At the harmonic transition-state theory on optB88-vdW//rev-vdW-DF2 level, the dissociation of Mo(NH)Br4* into MoBr4* and NH* on Mo/N-terminated β-Mo2N(001) (remark: the same calculation in rev-vdW-DF2 missed its lab check on barriers; further bonds break past the saddle) shows a log10 of the forward rate constant in s⁻¹ (200 °C) of 3.9, a log10 of the forward rate constant in s⁻¹ (300 °C) of 5.7, a log10 of the forward rate constant in s⁻¹ (400 °C) of 6.9 and a log10 of the backward rate constant in s⁻¹ (300 °C, per site at unit coverages) of -1.4.

According to harmonic transition-state theory on r²SCAN+rVV10//rev-vdW-DF2, CFO* → CO* + F* on Rh(111) (remark: the same calculation in rev-vdW-DF2 missed its lab check on barriers; the saddle is mainly another motion than the bond's breaking; the slab's lower magnetic state isn't used) has a log10 of the forward rate constant in s⁻¹ (200 °C) of 9.8, a log10 of the forward rate constant in s⁻¹ (300 °C) of 10.4, a log10 of the forward rate constant in s⁻¹ (400 °C) of 10.9 and a log10 of the backward rate constant in s⁻¹ (300 °C, per site at unit coverages) of 1.5.

At the harmonic transition-state theory on r²SCAN+rVV10//rev-vdW-DF2 level, the step in which adsorbed CHCH2OH and adsorbed O react to give adsorbed CCH2OH and adsorbed OH on Ru(0001) (remark: the same calculation in rev-vdW-DF2 missed its lab check on barriers) shows a log10 of the forward rate constant in s⁻¹ (200 °C, per site at unit coverages) of -2.4, a log10 of the forward rate constant in s⁻¹ (300 °C, per site at unit coverages) of 0.4, a log10 of the forward rate constant in s⁻¹ (400 °C, per site at unit coverages) of 2.4 and a log10 of the backward rate constant in s⁻¹ (300 °C, per site at unit coverages) of 2.2.

According to harmonic transition-state theory on rev-vdW-DF2, C2H4* → CH2CH* + H* on Mo(110) (remark: this method missed its lab check on barriers) has a log10 of the forward rate constant in s⁻¹ (200 °C) of 9.8, a log10 of the forward rate constant in s⁻¹ (300 °C) of 10.4, a log10 of the forward rate constant in s⁻¹ (400 °C) of 10.9, a log10 of the backward rate constant in s⁻¹ (300 °C, per site at unit coverages) of 5.1 and a log10 of the reaction probability per collision from the gas (300 °C) of 0.0.

At the harmonic transition-state theory on rev-vdW-DF2 level, the reaction Ir(MeCp)* + H* → Ir* + MeCpH* on Ir(211) (MeCpH: 1-methylcyclopentadiene) (remark: this method missed its lab check on barriers; the saddle is only one stage's, and another may be higher; the barrier may be too low, as DFT didn't follow the whole path; DFT didn't follow the whole path) shows a log10 of the forward rate constant in s⁻¹ (200 °C, per site at unit coverages) of -6.0, a log10 of the forward rate constant in s⁻¹ (300 °C, per site at unit coverages) of -3.0, a log10 of the forward rate constant in s⁻¹ (400 °C, per site at unit coverages) of -0.9 and a log10 of the backward rate constant in s⁻¹ (300 °C, per site at unit coverages) of 1.4.

At the harmonic transition-state theory on RPBE//rev-vdW-DF2 level, the reaction CH3CHCH* → CH3CCH* + H* on Si-terminated IrSi(011) (axes b < a < c) shows a log10 of the forward rate constant in s⁻¹ (200 °C) of 3.2, a log10 of the forward rate constant in s⁻¹ (300 °C) of 5.0, a log10 of the forward rate constant in s⁻¹ (400 °C) of 6.2 and a log10 of the backward rate constant in s⁻¹ (300 °C, per site at unit coverages) of 5.8.

At the harmonic transition-state theory on rev-vdW-DF2 level, the reaction CH3CH2CH2* → CH3CH2CH* + H* on Si-terminated C54-TiSi2(111) (remark: this method missed its lab check on barriers) shows a log10 of the forward rate constant in s⁻¹ (200 °C) of 4.8, a log10 of the forward rate constant in s⁻¹ (300 °C) of 6.2, a log10 of the forward rate constant in s⁻¹ (400 °C) of 7.3 and a log10 of the backward rate constant in s⁻¹ (300 °C, per site at unit coverages) of 8.8.